First-principles data

compound & case & theory & remark & std. dev. of the +1/0 charge transition level (above VBM, over sites) [eV] & std. dev. of the 0/-1 charge transition level (above VBM, over sites) [eV] & std. dev. of the +1/-1 charge transition level (above VBM, over sites) [eV] \\
\hline
non-crystalline Hf$_{18.18}$N$_{18.18}$O$_{45.45}$Si$_{18.18}$ & $\mathrm{Cl_{O}}$ & HSE06 hybrid DFT & this method failed its lab check in oxides; a learned potential made the glass; the carrier often lies away from the defect & 0.38 & 0.58 & 0.36 \\